RuCo2PtAl4 in R-3m
functional: DFT-r2SCAN
remark: without LO-TO splitting
top optical phonon: 354 cm⁻¹

CsK2Au2 in Cmc21
functional: PET-MAD-S 1.6 (machine-learned potential)
remark: without LO-TO splitting
top optical phonon: 134 cm⁻¹

CsHgTlCl6 in P312
functional: DFT-PBEsol
remark: without LO-TO splitting
top optical phonon: 241 cm⁻¹

Mn2Zn5 in C2/c
functional: DFT-PBEsol
remark: not the ground state; without LO-TO splitting
top optical phonon: 248 cm⁻¹